- TaSi2 [P6222], free-standing 0.58 nm diameter [10-10] nanowire, 15 atoms per repeat, as Ta5Si10, in a competing spin state with moments of up to 0.04 μB that sum to 0.18 μB: r2SCAN meta-GGA (remark: partly reconstructed from the ideal cut) energy difference E − ENM per 15-atom cell -0.004 eV